Computed values

Sr2La2Cr3MoO12 (C2/m), start: HSE06 by DFT (HSE06) -> bandgap of the HSE06 calculation used as input to G0W0 1.39 eV